crystal, system, method, remark, Rice-Wang change in the work of separation per solute atom (negative if embrittling) (solute at its most stable site on either fracture surface) [eV]
Pd at the Σ5 (210)[001] symmetric tilt grain boundary in bcc Mo, one solute atom per 0.89 nm², DFT-PBEsol, only its sign in r2SCAN was checked against measurements, -0.91